DFT results

formula  space group  functional  result
trigonal lithium strontium indium nitride LiSrInN₂  P3m1, #156  r2SCAN  mass per unit volume 5.42 g cm⁻³; E_compound − E_competing phases 41 meV per atom; crystal binding energy relative to isolated atoms 3.59 eV atom⁻¹
Zintl phase sodium thallide  -  r2SCAN  mass per unit volume 7.19 g cm⁻³; E_compound − E_competing phases -18 meV per atom; crystal binding energy relative to isolated atoms 1.75 eV atom⁻¹; DOS at E_F 0.262 per eV per atom
hexagonal Hf-Ti-Os compound Hf₃Ti₂Os₃  P6₃/mcm, #193  r2SCAN  mass per unit volume 14.40 g cm⁻³; crystal binding energy relative to isolated atoms 7.10 eV atom⁻¹; DOS at E_F 0.80 per eV per atom
tetragonal Mn₂BC₂  I4/mmm, #139  r2SCAN  mass per unit volume 3.66 g cm⁻³; crystal binding energy relative to isolated atoms 5.40 eV atom⁻¹; DOS at E_F 0.146 per eV per atom